Simulation summary

Formula, Space group, System, Method, Remark, Result, expt.
Cd₄Co₃Fe, P4/mmm, -, PBEsol+DMFT, -, highest long-lived on-site d-electron moment in the paramagnetic (PM) phase 2.389 μ_B; maximum equal-time d-shell moment 2.604 μ_B, -
Cd₂HgSSe₂, Imm2, -, TPSS, -, average volume per atom 28.9 A^3/atom, -
ordered Mo₁.₅W₁.₅Sn, R3̄, -, DFT (PBEsol), -, average volume per atom 16.4 A^3/atom, -
UNi2Ge2, I4/mmm, -, hybrid DFT (HSE06), not the ground state, electronic density of states near the Fermi level (within about 0.2 eV) 0.343 states/eV per atom; spin polarisation in the vicinity of the Fermi level -2.36 %; largest atomic spin magnetic moment 2.081 μ_B, -
niobium pentafluoride (NbF₅), P4/n, at 1.5 GPa, rev-vdW-DF2, doubtful, harmonic mean of the directional hole effective masses 7.388 m0, -
S₃Se₃V₂Zn₂, Pm, -, DFT (r2SCAN), -, average volume per atom 20.6 A^3/atom, -
Mg₂O₆ScV, R3, -, WC, -, ΔE_f -2.95 eV/atom, -
C₁₂H₄F₄Cl₂Se₂, P1̄, -, HSE06+D3, -, average volume per atom 14.0 A^3/atom, -
Cs2ScI5, P4/mmm, +1.5% uniaxial strain along [001], MS-PBEl, -, electron effective mass 3.26 m0, -
O1-NiO2, P-3m1, +0.8% uniaxial strain along [1-100], DFT (LDA), doubtful: it relaxed to a cell whose proportions differ from the given one's by over 8%, harmonic mean of the directional hole effective masses 3.251 m0; strain energy E_s 0.614 meV/atom; longitudinal stress in uniaxial tension (+) or compression (−) 2.740 GPa, -
H₅InRb₂, P4/mmm, lattice parameters set to K₂InH₅ values, hybrid DFT (HSE06), -, theoretical E_g 2.30 eV, -
Ca₂GeSiZn₆, Amm2, -, optB88-vdW, -, theoretical E_g 0.00 eV, -
CCrFe₂Sc, P4/mmm, -, hybrid DFT (HSE06), doubtful: it includes the strain energy of another functional's geometry, ΔE_f 0.21 eV/atom, -
GaPuSn, P6/mmm, -, PBEsol+SOC, -, net spin moment 1.71 μB/atom, -
magnesium boron nitride (Mg₃BN₃), P4/mmm, -, DFT (PBEsol), -, lattice parameter a 3.079 Å; cell length c 7.857 Å; density 2.803 g/cm3; ⟨d_NN⟩ 1.756 Å, "Mg3BN3 (hexagonal, Mg3BN3(I), low-pressure phase, P63/mmc): density 2.4 g/cm³ (calculated from lattice parameters)"
Li₅PTe, P4/mmm, -, DFT (PBEsol), -, bulk modulus B_0 36 GPa, -
CuSb₂Sn, I4̄2d, -0.75% biaxial strain parallel to (001), DFT (PBEsol), -, average volume per atom 28.9 A^3/atom, -
CuIn2Bi, R3m, -, SevenNet-0 (machine-learned potential), -, bulk modulus B_0 48 GPa, -
Cu₃Ta, Fm3̄m, -, DFT (PBEsol), -, electronic density of states near the Fermi level (within about 0.2 eV) 0.369 states/eV per atom; mean Fermi speed 4.548 10⁵ m/s, -
Cl₆Cs₂FeLi, Fm3̄m, -, TPSS, not the ground state; doubtful, electron effective mass 3.55 m0, -
platinum(II) sulfide (PtS), P4₂/m, -, DFT (r2SCAN), -, electron effective mass 0.71 m0, -
Nb₂Pd₃S₈, P3̄m1, -, r2SCAN+D3(BJ), -, density 4.077 g/cm3; ⟨d_NN⟩ 2.290 Å; lattice parameter a 7.206 Å; cell length c 6.898 Å; mean bond length between the Nb site and its 4 nearest neighbours 2.281 Å, -
MoPtSe₃Te, Pm, -, SOGGA11, -, electronic density of states near the Fermi level (within about 0.2 eV) 0.543 states/eV per atom, -
Al₃Co₈Fe₄Si, Pm3̄m, -, PET-OMat-S (machine-learned potential), -, longitudinal sound velocity v_l (polycrystalline) 6.752 km s⁻¹; shear sound speed (polycrystalline) 3.639 km s⁻¹; θ_D from the mean sound velocity 536.7 K, -
cesium dichlorobromide (CsBrCl₂), P6₃/mmc, +2% biaxial strain parallel to (0001), hybrid DFT (HSE06), -, average volume per atom 52.9 A^3/atom, -
C15 uranium dialuminide, -, +1% [001] uniaxial strain, TM, -, net spin moment 0.85 μB/atom, -
BiCl₆V, R3̄, -1% [0001] uniaxial strain, HSEsol, -, largest atomic spin magnetic moment 1.876 μ_B, -
AlCu₃Pt₄, I4/mmm, -, EAM (force field), doubtful: it relaxed to a cell whose proportions differ from the given one's by over 8%, Voigt–Reuss–Hill shear modulus 54.74 GPa; Young's modulus E in the Hill approximation 150.0 GPa; second-order elastic constant C11 248.9 GPa; second-order elastic constant C12 173.4 GPa; second-order elastic constant C13 171.6 GPa; second-order elastic constant C33 214.8 GPa, -
Co₂Si₃, P4̄c2, -, hybrid DFT (HSE06), -, electronic density of states near the Fermi level (within about 0.4 eV) 0.365 states/eV per atom, -
MgMnF6, P312, -, MACE-MPA-0 (machine-learned potential), -, bulk modulus B_0 53 GPa, -
Co₂FeNi, P4/mmm, -, PBEsol+DMFT, -, highest long-lived on-site d-electron moment in the paramagnetic (PM) phase 2.079 μ_B; maximum equal-time d-shell moment 2.494 μ_B, -
ordered AlAs₀.₇₅Sb₀.₂₅, R3m, -2% [0001] uniaxial strain, N12, -, harmonic mean of the directional hole effective masses 0.262 m0; strain energy E_s 3.721 meV/atom; longitudinal stress in uniaxial tension (+) or compression (−) -2.446 GPa, -